Calculated properties

Task: estimate the DFT (r2SCAN) result for ScOs₂ (P6₃/mmc) (uniaxial strain ∥ [11̄00]: +1%).
Answer: electronic DOS in a window of about ±0.4 eV centered on the Fermi energy 0.849 states/eV per atom

Q: What does DFT-PBEsol give for SiO₂ (Ima2) (under biaxial strain of +0.8% in the (001) plane)?
A: The theoretical bandgap energy is 5.68 eV.
In experiments on unstrained SiO2 (phase not stated), the band gap is 9.0 eV (300 K).

Q: What does WC give for a 2D slab of ordered PtS₀.₅Te₀.₅?
A: The electronic DOS in a window of about ±0.2 eV centered on the Fermi energy is 0.557 states/eV per atom.

Task: estimate the SevenNet-0 (machine-learned potential) result for Li2TaSbO6 (R-3).
Answer: elastic stiffness coefficient c44 105.9 GPa, νH 0.232, longitudinal acoustic velocity (polycrystalline average) 6.361 km s⁻¹, S-wave velocity of the polycrystalline material 3.757 km s⁻¹ and Debye temperature from elastic constants 560.0 K